Calculated properties

the reaction Rh(acac)(CO)2* → Rh(CH3C(O)CHC(CH2)O)(CO)2* + H* on Rh(211) precovered with 7.3 CO per nm², 1.78 nm² cell, acac: acetylacetonate by harmonic transition-state theory on RPBE//rev-vdW-DF2 (remark: the barrier may be too high, as the path starts above the reactants' lowest state; may be too fast, as any rise to the separated fragments isn't counted; the reactant is unbound in this method, so this means little) -> log10 of the forward rate constant in s⁻¹ at 200 °C 3.9, log10 of the forward rate constant in s⁻¹ at 300 °C 5.3, log10 of the forward rate constant in s⁻¹ at 400 °C 6.3
CCO* dissociation to C2* + O* on O/Mo(321) with an initial coverage of 18.9 O atoms/nm², 1.11 nm² cell by harmonic transition-state theory on optB88-vdW//rev-vdW-DF2 (remark: the same calculation in rev-vdW-DF2 missed its lab check on clean surfaces' barriers; the surface itself rearranges; the layer rearranges into a lower form than its reference; an adsorbed state may be short-lived; the layer has a lower arrangement that the search missed; the barrier may be too high, as the path starts above the reactants' lowest state; counts from the reactant's rearranged layer; the top may be too high, as its layer is in a higher form than the reactant's; may include a further rebuilding of the surface) -> log10 of the forward rate constant in s⁻¹ at 200 °C -25.1, log10 of the forward rate constant in s⁻¹ at 300 °C -18.7, log10 of the forward rate constant in s⁻¹ at 400 °C -14.2
Ru(acac)2(CO)2* → Ru(acac)(CO)2* + acac* on Ru(0001) with 13.2 Al nm⁻² preadsorbed, 1.59 nm² cell, acac: acetylacetonate by harmonic transition-state theory on RPBE//rev-vdW-DF2 (remark: the surface itself rearranges; the search may have missed a lower arrangement of the layer; may be too fast, as any rise to the separated fragments isn't counted) -> log10 of the forward rate constant in s⁻¹ at 200 °C 3.9, log10 of the forward rate constant in s⁻¹ at 300 °C 5.5, log10 of the forward rate constant in s⁻¹ at 400 °C 6.6, log10 of the reactive sticking coefficient at 300 °C -16.7
loss of one H atom from adsorbed CH3OH to the Hf/N-terminated HfN(100) surface, leaving CH2OH* and H* by harmonic transition-state theory on rev-vdW-DF2 (remark: this method missed its lab check on barriers) -> log10 of the forward rate constant in s⁻¹ at 200 °C -1.9, log10 of the forward rate constant in s⁻¹ at 300 °C 0.5, log10 of the forward rate constant in s⁻¹ at 400 °C 2.2, log10 of the reverse rate coefficient in s⁻¹ per surface site at 300 °C, for unit coverages of the reacting species -2.2, log10 of the reactive sticking coefficient at 300 °C -8.2